Hf2TiCoV4Ge4 [Amm2], at 5 GPa; PET-OMat-S (machine-learned potential); lowest optical phonon at the zone centre (negative if imaginary) 65.09 cm⁻¹
Mg-Ag-Ga-Al compound Mg3AgGa2Al3 [P-62m]; GGA-PBEsol; lowest optical phonon at the zone centre (negative if imaginary) 96.60 cm⁻¹; resistivity from phonons at 300 K (in the basal plane) 11.13 μΩ cm; resistivity from phonons at 300 K (along c) 8.598 μΩ cm; electron-phonon coupling constant λ 0.398; electrons' mean free path at 300 K 12.30 nm
Ga2AlN3 (gallium aluminum nitride) [P-3m1]; GGA-PBEsol; lowest optical phonon at the zone centre (negative if imaginary) 139.6 cm⁻¹; mean lattice thermal conductivity at 300 K 11.70 W/(m K); lattice thermal conductivity across the c axis at 300 K 11.97 W/(m K); lattice thermal conductivity along the c axis at 300 K 11.18 W/(m K); mean lattice thermal conductivity at 300 K with a single isotope of each element 11.76 W/(m K)
AlGa5P4As2 [P3m1], uniaxial ε_[11-20] = +2%, ε⊥ = 0; HSE; lowest optical phonon at the zone centre (negative if imaginary) 45.38 cm⁻¹